tetragonal Zr5CuIn4 [P4/mmm] by r2SCAN meta-GGA → permittivity at 633 nm (ε1) 2.2, permittivity at 633 nm (ε2) 16
tetragonal RbZn4AsP2 [P4/mmm] by r2SCAN meta-GGA → distance to the next valence band 0.00 eV
ZrCl2 [P-1] by r²SCAN+rVV10 → elastic constant (C24) -1.0 GPa, elastic constant (C25) 0.0 GPa, elastic constant (C26) -4.0 GPa, elastic constant (C34) -7.7 GPa, elastic constant (C35) -8.8 GPa, elastic constant (C36) 2.7 GPa
tetragonal ScRu2Ge2 [I4/mmm] by r2SCAN meta-GGA → nearest neighbours (Ru–Ge) 2.40 Å, nearest neighbours (Sc–Ru) 3.18 Å
KGaPo2 [I4/mcm] by r²SCAN shifted to the HSE06 gap+SOC → refractive index at long wavelengths 3.15, electronic permittivity 9.94, refractive index at 589 nm 3.05, birefringence at long wavelengths 0.556, birefringence at 589 nm 0.861, onset of direct absorption at 1 per μm 1.38 eV
CdIBr2 [P-1] by HSE06 hybrid DFT → calculated band gap 1.81 eV
orthorhombic MnFe4Si3 [Amm2] by r2SCAN meta-GGA → calculated band gap 0.00 eV
Y6Mg23As [Fm-3m] by r2SCAN meta-GGA → nearest neighbours (Y–As) 2.86 Å, nearest neighbours (Mg–Mg) 2.92 Å
tetragonal Ti2TaPb [P4/mmm] by r2SCAN meta-GGA → reflectance (450 nm) 54 %, reflectance (550 nm) 50 %, reflectance (633 nm) 49 %, reflectance (650 nm) 50 %
Fr2TlCuF6 [Fm-3m] by r2SCAN meta-GGA → mean Bader charge (Fr) 0.93 e, mean Bader charge (Tl) 0.95 e, mean Bader charge (Cu) 1.69 e, mean Bader charge (F) -0.75 e
orthorhombic MgAg2Ga3 [Cmmm] by r2SCAN meta-GGA → plasma frequency 7.99 eV, rms Fermi velocity 11.5 ×10⁵ m/s, resistivity times mean free path 9.23 ×10⁻¹⁶ Ω m², lowest plasma frequency 7.69 eV, highest plasma frequency 8.57 eV, resistivity times mean free path along best axis 8.33 ×10⁻¹⁶ Ω m²
monoclinic Al2PuCmO6 [Cm] by r²SCAN+U → sizes of spin moments (with spin-orbit coupling, Pu) 4.31 μB, sizes of spin moments (with spin-orbit coupling, Cm) 6.27 μB, net spin moment (with spin-orbit coupling) 1.98 μB per formula unit